{"formula": "diffusion of the Ni vacancy in bulk NiAl", "xc": "r2SCAN", "remark": "this method missed its lab check", "migration energy [eV]": 2.79}
{"formula": "CoSi2", "sg": "Fm-3m", "case": "W migration by the interstitial mechanism", "xc": "RPBE on r2SCAN geometries", "remark": "not checked against measurements", "migration barrier in all three dimensions [eV]": 2.92, "E_sol of W at the highest saddle point (μ_W = E_bulk) [eV]": 3.66}
{"formula": "δ-TiN", "case": "Ti-vacancy-assisted migration of Ti-site In, path: the lowest for long-range travel", "xc": "PBEsol", "remark": "not checked against measurements", "migration barrier [eV]": 3.96}
{"formula": "tetragonal Ti2N", "sg": "P42/mnm", "case": "vacancy-mediated Mn diffusion, substitutional on the Ti site, paired with V_Ti", "xc": "PBEsol on r2SCAN geometries", "remark": "not checked against measurements; activation energies built on it missed their lab check", "Em in the (001) plane [eV]": 2.27, "upper-bound activation energy for migration in three dimensions [eV]": 2.39, "peak energy of the highest impurity–vacancy exchange step, measured from the most strongly bound impurity–vacancy pair [eV]": 2.17}
{"formula": "C54 TiSi2", "sg": "Fddd", "case": "Ru migration by the vacancy mechanism, path: the lowest for long-range travel along one line, on Ti's site, paired with a vacancy of Ti", "xc": "r2SCAN", "remark": "not checked against measurements", "migration barrier [eV]": 4.28}
{"formula": "the Ni vacancy on Si-terminated MnP-type NiSi(101)", "case": "top atoms shifted to the lowest form found in the cut's own cell", "xc": "PBEsol", "remark": "the same calculation in r2SCAN missed its lab check on pure metals' adatoms; a lower path may exist; may depend on the cell's size; this form of the face wouldn't be stable in equilibrium", "migration barrier parallel to [010] [eV]": 1.77, "activation energy for migration across [010] [eV]": 2.39}